According to ωB97M(2)//PBE0-D3(BJ), the gas-phase reaction SiH3(NEtMe) → SiH2 + HNEtMe (remark: not checked against measurements) has a heat of reaction at 298 K (ΔH, negative if exothermic) of 271.2 kJ/mol.